DFT results

Q: What does PBEsol+D3(BJ) give for Ga substituting for Zn in BaLa2ZnO5 [I4/mcm] (1 in 4) (remark: doubtful: it includes the strain energy of another functional's geometry)?
A: The substitutional energy is 1.08 eV.

Q: What does SevenNet-0+D3(BJ) (machine-learned potential) give for a Br dopant on a Te site (6-fold site) in Bi$_3$Te$_2$S [No. 164] (1 out of 12)?
A: The substitutional energy is -0.73 eV.

Task: estimate the r2SCAN+SOC result for a Ta dopant on a Ba site in trigonal BaSi$_2$ (1 out of 9).
Answer: substitutional energy 3.19 eV

Q: What does r2SCAN+D3(BJ) give for an I dopant on a Te site (site 1 of 3) in Ca$_6$SeTe$_5$ [No. 12] (1 out of 20) (remark: doubtful: it includes the strain energy of another functional's geometry)?
A: The substitutional energy is 0.63 eV.

Q: What does r2SCAN give for a Zr dopant on a Hf site in HfTi$_4$Al$_2$C$_3$ [No. 160] (1 out of 4)?
A: The substitutional energy is 0.14 eV.

Task: estimate the HSE06 result for a Cr dopant on a vanadium site in V$_2$AlC MAX phase (1 out of 16).
Answer: substitutional energy 2.03 eV

Q: What does HSE06 give for a K dopant on a Sr site in Sr$_2$RuZnO$_6$ [No. 12] (1 out of 8) (remark: doubtful: the cells may be in different spin or electronic states, so their differences needn't come from the stated change)?
A: The substitutional energy is 4.72 eV.

Q: What does LDA give for an Au dopant on a Bi site (3-fold site) in laitakarite (Bi$_4$Se$_3$) (1 out of 16) (remark: doubtful: it includes the strain energy of another functional's geometry)?
A: The substitutional energy is 1.66 eV.

Task: estimate the LDA result for Al substituting for Si (site 1 of 3) in GeSi5C5Sn [P3] (1 in 15) (remark: doubtful: it includes the strain energy of another functional's geometry).
Answer: substitutional energy 1.09 eV

Q: What does r2SCAN give for Al substituting for Ga in Ti3Ga2O [P4132] (1 in 8)?
A: The substitutional energy is 0.03 eV.

Task: estimate the PBEsol result for Cs substituting for Rb (site 2 of 2) in Rb2Po3 [Cc] (1 in 12).
Answer: substitutional energy -0.12 eV

Q: What does MACE-MPA-0 (machine-learned potential) give for a Ru dopant on a Pd site in pyrite-type PdN$_2$ (1 out of 16)?
A: The substitutional energy is 0.01 eV.

Task: estimate the PET-OMat-S (machine-learned potential) result for an I dopant on a Se site (site 1 of 3) in ordered Mg$_{0.4}$Cd$_{0.6}$Se [No. 119] (1 out of 25).
Answer: substitutional energy 0.50 eV

Task: estimate the HSE06 result for a Zn dopant on a Cu site in rhombohedral LaCuO$_3$ (1 out of 8) (remark: doubtful: it includes the strain energy of another functional's geometry).
Answer: substitutional energy -1.79 eV

Q: What does PET-MAD-S 1.6 (machine-learned potential) give for an As dopant on a Se site (site 7 of 8) in ordered TaW$_{0.5}$Mo$_{0.5}$Se$_4$ [No. 1] (1 out of 16) (remark: doubtful: it includes the strain energy of another functional's geometry)?
A: The substitutional energy is 1.62 eV.

Q: What does PET-OMat-S (machine-learned potential) give for Fe substituting for Pt in 1T-PtSe2 [P-3m1] (1 in 9) (remark: doubtful: it includes the strain energy of another functional's geometry)?
A: The substitutional energy is 0.61 eV.